Calculated properties

Task: estimate the r2SCAN result for an O atom (bonded to 1 In and 3 Zn; 3.67 Å from the defect) at an O vacancy (charge 0; the missing O was bonded to 2 In, 1 Ga and 1 Zn; nearest metals Ga at 1.8 Å, In at 2.1 Å, In at 2.1 Å, Zn at 2.5 Å and Ga at 3.5 Å) in a-InGaZnO (In:Ga:Zn = 5:1:3) (remark: such values missed their lab check; a learned potential made the glass).
Answer: ¹⁷O quadrupolar coupling constant C_Q 3.15 MHz and η (EFG) 0.85

Task: estimate the B2GP-PLYP-D3(BJ)//ωB97X-D3(BJ) result for H-atom loss on electron ionization of gaseous InH3(NH3) (products: InH2(NH3)⁺ + H + 2 e⁻) (remark: not checked against measurements).
Answer: thermochemical threshold at 0 K 8.65 eV

Task: estimate the transition-state theory on optB88-vdW//r2SCAN+rVV10 (no better than guessing on published processes) result for the initial uptake of Hf(NO3)4 after the inhibitor bis(dimethylamino)dimethylsilane (100 Pa; a layer with a one-molecule gap in each cell wherever it stays) on bare copper(111) versus amorphous SiO2, OH coverage 4.1 nm⁻² (precursor at 10 Pa) (remark: r2SCAN+rVV10 missed its lab check on sticking probabilities; first steps on ideal surfaces, not a film's selectivity; one patch of a glass that a learned potential made; the slab has a lower form; this approach missed its lab check on selectivity; uptake on Cu(111) may be too high; uptake on SiO2 may be too high).
Answer: orders of magnitude by which uptake on Cu(111) is faster than on SiO2 at 150 °C 0.0, orders of magnitude by which uptake on Cu(111) is faster than on SiO2 at 250 °C 0.2 and orders of magnitude by which uptake on Cu(111) is faster than on SiO2 at 350 °C 0.9

Task: estimate the HSE06+rVV10 on r2SCAN+rVV10 geometries result for one Sb atom on free-standing monolayer h-BN with a single B vacancy (remark: the same calculation in r2SCAN+rVV10 missed its lab check).
Answer: binding energy at the most stable site, relative to the free atom (positive = bound) 8.63 eV and ΔE at the most stable site, relative to an adatom on the defect-free sheet -8.46 eV

Task: estimate the LAK on r2SCAN geometries result for an O atom (bonded to 3 Ga; 1.89 Å from the defect) at an O vacancy (charge 0; the missing O was bonded to 3 Ga; nearest metals Ga at 1.3 Å, Ga at 1.8 Å, Ga at 1.9 Å, Ga at 3.2 Å and Ga at 3.4 Å) in Ga2O3 in the amorphous state (remark: such values missed their lab check; a learned potential made the glass; includes a lasting rearrangement of the glass).
Answer: ¹⁷O quadrupolar coupling constant C_Q 4.28 MHz

Q: What does transition-state theory on r2SCAN on r2SCAN+rVV10 geometries give for one HF molecule in SiO2 in the amorphous state (remark: not checked against measurements; a learned potential made the glass; may hold only below about 10^4 Pa; uncertain by an order of magnitude or more; a real film may be far more permeable; in some cells a lower path may be missing, or one of the path's saddles is unconfirmed, so the barrier may be too low)?
A: The log10 P (P in mol m⁻¹ s⁻¹ Pa⁻¹, dilute gas, 25 °C, median of 5 cells) is -18.1.

Q: What does r2SCAN give for orthorhombic antipolar HfO2 (space group No. 61, Pbca) containing aluminum on 6.25% of its cation sites and charge-balancing oxygen vacancies on 1.56% of its O sites (clamped to the polar phase's (001) plane at -3% biaxial strain, in its own lowest orientation, one quasi-random Hf30Al2O63 cell) (remark: not checked against measurements)?
A: The smallest of the three pseudocubic lattice parameters is 4.860 angstrom, the intermediate pseudocubic lattice constant is 5.086 angstrom and the longest edge of the pseudocubic cell is 5.241 angstrom.

Task: estimate the HSE06 result for Hf on In's site next to a vacancy of Ga in InGaZnO4 (P2/m) (Ga and Zn ordered in rows, charge -1, spin 1/2, on the In site with 6 O at a mean 2.19 Å, about C1 symmetry, nucleus: O with 2 Ga at 1.89 to 1.91 Å and 1 Zn at 2.00 Å, 2.59 Å from the atom with the most spin).
Answer: oxygen-17 hyperfine interaction tensor eigenvalue closest to zero -0.18 MHz, intermediate-magnitude principal value of the ¹⁷O hyperfine tensor -0.47 MHz, largest-magnitude principal value of the ¹⁷O hyperfine tensor -21.1 MHz and core-polarisation term of the isotropic ¹⁷O HFCC 5.35 MHz

Q: What does r2SCAN+rVV10//rev-vdW-DF2 give for W(110) with adsorbed CF (remark: the same calculation in rev-vdW-DF2 missed its lab check)?
A: The formation energy (gas-phase references: CH4, HF, H2) is 0.85 eV.

Task: estimate the PBEsol + transition-state theory with r2SCAN vibrations result for the Al adatom on Ru2Al3(110) (Os2Al3 prototype, Al/Ru termination) (ideal cut) (remark: the same calculation in r2SCAN missed its lab check on pure metals' adatoms; this ideal face wouldn't be stable in equilibrium; uses lower magnetic states in which it wasn't relaxed).
Answer: log10 of the defect diffusivity along [-110] in cm²/s at 300 °C -11.6

Q: What does r2SCAN+rVV10 with PBEsol's Born charges and ε∞ give for a perovskite SrTiO3 supercell of 4 formula units with 1 Sr replaced by Ti and another 1 Sr removed (lowest arrangement found, stress-free, space group P1, pseudocubic axes a ≤ b ≤ c, single domain at 0 K and fixed strain) (remark: this method missed its lab check; omits the quantum motion that keeps real SrTiO3 non-polar)?
A: The effective dielectric constant along the b axis over a ±1 MV/cm field range is 31.3, the polarization change ΔP along b under a field of 1 MV/cm applied in the stiffer sense is 2.65 μC/cm², the Wst (1 MV/cm, E ∥ b, stiffer sense) is 1.32 J/cm³, the ΔPb from 0 to 1 MV/cm (E ∥ b, softer sense) is 2.71 μC/cm² and the energy-storage density W at E = 1 MV/cm (E ∥ b, softer polarity) is 1.36 J/cm³.

Q: What does r2SCAN give for a Ru_i center in HfO2 (hafnium(IV) oxide) (Pca2_1, no. 29)?
A: The Bader charge of the Ru atom in charge state +5 is 1.98 e, the Bader charge of the Ru atom in charge state +4 is 1.71 e, the Bader charge of the Ru atom in charge state +3 is 1.37 e, the Bader charge of the Ru atom in charge state +2 is 1.02 e, the Bader charge of the Ru atom in charge state 0 is 0.31 e and the Bader charge of the Ru atom in charge state -2 is -0.41 e.

Q: What does r2SCAN+rVV10 give for the reaction Ru(EtCp)2 → C14H17Ru* + H* (by C-H scission; Ru(EtCp)2 = bis(ethylcyclopentadienyl)ruthenium) at a full inhibitor layer of butylamine (bound by BuNH2 → C4H10N* + ½ H2; 2.5 per nm²) on clean (0001) surface of ruthenium (1.57 nm² cell) (remark: an unconfirmed saddle)?
A: The Bader net atomic charge of the reacting Ru at the saddle point is 0.08 e, the Bader net atomic charge of the reacting C at the saddle point is -0.25 e and the Bader net atomic charge of the reacting H at the saddle point is -0.02 e.

Task: estimate the transition-state theory on r2SCAN+rVV10 result for the reaction SiH2I2 → SiHI2* + H* on clean (111) surface of copper (0.88 nm² cell, gas at 10 Pa) (remark: this method missed its lab check on sticking probabilities; assumes that the H is carried off; the adsorbed molecule has a nearly broken bond; with estimated vibrations).
Answer: log10 of net reaction events per site per second at 150 °C, disregarding competing reactions -1.3, log10 of net reaction events per site per second at 250 °C, disregarding competing reactions 1.5, log10 of net reaction events per site per second at 350 °C, disregarding competing reactions 3.3 and log10 of net reaction events per site per second at 450 °C, disregarding competing reactions 4.0

Task: estimate the PBEsol + transition-state theory with r2SCAN vibrations result for an Al_i center in intermetallic Al3Y (P6_3/mmc, no. 194) (remark: the same calculation in r2SCAN missed its lab check on diffusion in compounds).
Answer: log10 of the defect diffusion coefficient along the c axis in cm²/s at 300 °C -5.1

Task: estimate the ωB97M-V//ωB97X-D3(BJ) result for the gas-phase dissociation TiF4(thf)⁻ → TiF4⁻ + THF (thf: tetrahydrofuran) (remark: not checked against measurements).
Answer: energy of dissociation at 0 K 0.31 eV

Q: What does a collision-limit estimate on ωB97M-V//PBE0-D3(BJ) give for the gas-phase reaction LaCl3(NH3) → LaCl3 + NH3 (remark: not checked against measurements)?
A: The log10 of the upper limit to the high-pressure-limit rate constant (s⁻¹) at 200 °C is 4.3, the log10 of the upper limit to the high-pressure-limit rate constant (s⁻¹) at 300 °C is 6.6 and the log10 of the upper limit to the high-pressure-limit rate constant (s⁻¹) at 400 °C is 8.2.

Q: What does HSE06 give for tetragonal HfO2:La,Ta (P42/nmc, 12.5% La and 12.5% Ta relative to all cations) (stress-free, one quasi-random Hf24La4Ta4O64 cell) (remark: not checked against measurements; the tetragonal cell is distorted, and is tetragonal only on average)?
A: The smallest of the three pseudocubic lattice parameters is 5.129 angstrom, the intermediate pseudocubic lattice constant is 5.156 angstrom and the longest edge of the pseudocubic cell is 5.284 angstrom.

Task: estimate the PBEsol result for wurtzite AlN with Sb on 25% of the cation sites (stress-free, one quasi-random Al36Sb12N48 cell) (remark: not checked against measurements).
Answer: a-axis lattice parameter 3.254 angstrom and lattice constant c 5.181 angstrom

Q: What does RPBE//rev-vdW-DF2 give for WO(OH)Cl2* + H* → WOCl2* + H2O* on Si-terminated tetragonal WSi2(112) (remark: this method puts whole depositions too far uphill; the surface itself rearranges)?
A: The reaction energy with each species adsorbed separately is 0.72 eV.

Q: What does HSE06 give for the F_O defect in a-In-Ga-Zn-O with a cation ratio of In:Ga:Zn = 1:1:4 (at an O site originally bonded to Zn at 1.99 Å, Zn at 2.03 Å, Zn at 2.04 Å, Zn at 2.09 Å) (remark: a learned potential made the glass; not checked against measurements; one site in one model)?
A: The (+1/−1) level's depth below the conduction band minimum is -0.71 eV.

Q: What does r2SCAN give for 1L-Ga2Se3 (α-In2Se3 type) (in a form with sixfold metals and the middle anion moved along a lattice vector, on the polar form's lattice) (remark: not checked against measurements)?
A: The total energy referenced to the polar state is 16.10 meV per 5-atom cell.

Q: What does scalar-relativistic r2SCAN give for the isolated neutral Nb–Pd diatomic system (lowest electronic state found, positive if the Pd end is positive)?
A: The dipole at 2.2 Å internuclear separation is -2.23 D.

Task: estimate the ωB97M-V//ωB97X-D3(BJ) result for the gas-phase ion-pair formation e⁻ + AlMe2(tBu) → AlMe(tBu)⁺ + CH3⁻ + e⁻ (remark: not checked against measurements).
Answer: thermochemical threshold at 0 K 9.42 eV